First-principles data

formula  symmetry  system  functional  remark  calculated band gap [eV]  experiment
CuSe  #129  -  PBE+SOC  -  0.00  -
cubic perovskite SrCoO₃  #221  biaxial ε_∥ = -2%, (001) plane  rSCAN  -  0.00  -
SnGeSb₄Te₈  -  two-dimensional structure  PBEsol  -  0.47  -
Ca₂In  #62  biaxial ε_∥ = -2%, (001) plane  PBEsol  -  0.00  -
CoNiAu₂Sn₄  #12  biaxial ε_∥ = -3%, (001) plane  SCAN  -  0.00  -
MgPbGe2N4  Cm  at 2 GPa  PBE0@PBE  -  2.70  -
Ce2Al2GeSi  Imm2  +2% uniaxial strain along [001]  PBE  -  0.00  -
WMoO₆  -  two-dimensional structure  HSEsol  -  1.09  -
Sn₅Ge₃O₈  #8  at p = 1 GPa  HSE06@PBE  -  2.09  -
Sn₂PtSSe₅  -  two-dimensional structure  r2SCAN  -  1.25  -
Ge3SSe5  P3m1  on the lattice of Sn3SSe5  PBEsol  -  0.00  -
ScCu₂AlO₄  #10  -  r2SCAN  -  2.25  -
Ga₂AsSb  #25  -  HSE06  doubtful: the step to a band edge, which was taken from another method's bands, may not hold here  0.00  GaAs0.5Sb0.5 (alloy, F-43m): band gap 0.81 eV
Ba₂PbTiO₆  #123  at p = 8 GPa  PBE  -  0.26  -
HFeSe₂  #2  -  PW91  -  0.00  -
Rb₂MnTe₂  #72  at p = 4 GPa  PBEsol  -  0.46  -